Simulation summary

According to MACE-MPA-0 (machine-learned potential), ScIrRuB2 (I-4m2) has a C44 of 80.63 GPa, a ν_VRH of 0.294, a polycrystalline P-wave velocity of 5.479 km/s, a transverse elastic wave velocity in the polycrystal of 2.958 km/s and a Debye temperature (elastic) of 426.8 K.

At the DFT-PBEsol level, Cd₂MnO₃ (P3̄m1, trigonal) shows a computed bandgap of 0.00 eV.

According to DFT-PBEsol, La₅LuSb₆ (C2/m, monoclinic) has an enthalpy of formation of -1.20 eV per atom.

At the hybrid DFT (HSE06) level, Cu₅Ru₃Ti₈ (P4mm, tetragonal) shows an average volume per atom of 14.4 Å³/atom.